Calculated properties

crystal  symmetry  theory  remark  result
Pnma TiSi(210)/P4_2/mnm MgSb2O6(101)  -  r2SCAN+rVV10  this method failed a lab check: work of separation  work of separation 1.95 J/m²
F-43m GaSb(110)/Pm-3m KMnF3(110) interface, coincidence cell 2  -  r2SCAN+rVV10 with HSE06 band edges  -  valence offset (film less substrate) 3.06 eV; conduction offset (film less substrate) -1.40 eV
Ta-Pt-Be compound TaPtBe  #62  DFT (r2SCAN)  -  formation energy -0.66 eV/atom
Cmcm BaPd(010)/F-43m HfPdSn(100)  -  r2SCAN+rVV10  -  shortest distance across 2.68 Å; interface dipole -1.81 eV
Fm-3m KF(100)/Pbca PdSe2(001) interface  -  r2SCAN+rVV10 with HSE06 band edges  -  valence offset (film less substrate) -2.92 eV
KxAg1−xNbO3 (x = 0.5)/NaSbO3 heterojunction grown on SrTiO3(001)  -  a dielectric-dependent hybrid + spin-orbit coupling  -  hole barrier from the first layer into the second 1.27 eV; computed first layer's gap 2.59 eV; computed second layer's gap 3.31 eV
In4ClF3  #146  r2SCAN+rVV10  -  net magnetic moment 0.00 μB/atom
LuSi/Si(100) interface  -  r2SCAN with HSE06 band edges  -  electron barrier 0.263 eV; hole barrier 0.856 eV
P6_3mc BeO(10-10)/P4/mmm Ca3BN3(100) interface  -  r2SCAN+rVV10 with HSE06 band edges  -  valence offset (film less substrate) -5.22 eV; conduction offset (film less substrate) 3.09 eV
P21/m PbTi3O7(001) on Fd-3m C(111)  -  r2SCAN+rVV10  -  shortest distance across 1.42 Å
Fm-3m Ca(100)/P6_3/mmc Re(0001)  -  r2SCAN+rVV10  -  work of separation 2.20 J/m²; shortest distance across 2.83 Å; contact potential -2.22 eV
Si/Si0.875Ge0.125 on Si0.625Ge0.375(001)  -  HSE06 + spin-orbit coupling  -  electron barrier from the first layer into the second 0.103 eV; hole barrier from the first layer into the second -0.0595 eV; computed first layer's gap 0.875 eV; computed second layer's gap 0.918 eV
Pm-3m NbIr3(110)/Fm-3m ThO2(110)  -  r2SCAN+rVV10  this method failed a lab check: work of separation  work of separation 2.65 J/m²
AlAs1−xSbx (x = 0.625)/ZnTe heterojunction grown on ZnTe(110)  -  HSE06 + spin-orbit coupling  this method failed a lab check: barrier for electrons  electron barrier from the first layer into the second 0.237 eV
Fm-3m ScS(100)/Fm-3m MgS(100), coincidence cell 2  -  r2SCAN+rVV10  -  shortest distance across 3.11 Å; interface dipole -0.0358 eV
β-Al0.5In0.25Ga1.25O3/β-(AlxGa1−x)2O3 (x = 0.375) heterojunction grown on β-Al0.75Ga1.25O3(010)  -  a dielectric-dependent hybrid + spin-orbit coupling  -  electron barrier from the first layer into the second 0.623 eV; computed first layer's gap 5.24 eV; computed second layer's gap 5.97 eV